First-principles data

Within r2SCAN meta-GGA, Ti<sub>2</sub>RuFe<sub>2</sub>IrZnGa (#24) is found to have a calculated electronic band gap of 0.00 eV.
Within HSE06 hybrid DFT, the (010) surface of K2N2Cl (C2/m) (10.5 Å film) is found to have a calculated electronic band gap of 0.00 eV.